When a (001) thin film of In₂PdSr₂ (about 11 Å thick (on the ordered crystal's own axes), with Al for the outermost In) is calculated with DFT-HSE06, the near-Fermi-level density of states (DOS, window half-width ≈ 0.2 eV) is 0.526 states/eV per atom.

When a CoNi₂Si₂Ti(100) slab in P2₁/m, no. 11 (11.4 Å film) is calculated with DFT-HSE06, the near-Fermi-level density of states (DOS, window half-width ≈ 0.2 eV) is 0.486 states/eV per atom.